gaseous Se(NH2)(NHtBu), name: amido(tert-butylamido)selenium | binary-encounter-Bethe (BEB) theory on G0W0 levels//ωB97X-D3(BJ) (remark: not checked against measurements) | energy of the electron-impact ionisation cross-section maximum 70 eV
gaseous SnMe3(NSi2H6), name: (disilylamido)trimethyltin | binary-encounter-Bethe (BEB) theory on G0W0 levels//ωB97X-D3(BJ) (remark: not checked against measurements) | energy of the electron-impact ionisation cross-section maximum 66 eV
gaseous MeCHO, name: acetaldehyde | binary-encounter-Bethe (BEB) theory on G0W0 levels//ωB97X-D3(BJ) (remark: not checked against measurements) | energy of the electron-impact ionisation cross-section maximum 84 eV
gaseous SbH(iPr)2, name: hydridodiisopropylantimony | binary-encounter-Bethe (BEB) theory on Hartree-Fock orbitals with an ωB97M-V threshold (remark: not checked against measurements) | energy of the electron-impact ionisation cross-section maximum 69 eV
gaseous GaMe(SiMe3), name: methyl(trimethylsilyl)gallium | binary-encounter-Bethe (BEB) theory on G0W0 levels//ωB97X-D3(BJ) (remark: not checked against measurements) | energy of the electron-impact ionisation cross-section maximum 66 eV
gaseous GeO, name: germanium monoxide | binary-encounter-Bethe (BEB) theory on G0W0 levels//ωB97X-D3(BJ) (remark: not checked against measurements) | energy of the electron-impact ionisation cross-section maximum 72 eV
gaseous Al(AsH3), name: (arsine)aluminium | binary-encounter-Bethe (BEB) theory on G0W0 levels//ωB97X-D3(BJ) (remark: not checked against measurements) | energy of the electron-impact ionisation cross-section maximum 44 eV
gaseous InMe2(PH3), name: dimethyl(phosphine)indium | binary-encounter-Bethe (BEB) theory on G0W0 levels//ωB97X-D3(BJ) (remark: not checked against measurements) | energy of the electron-impact ionisation cross-section maximum 66 eV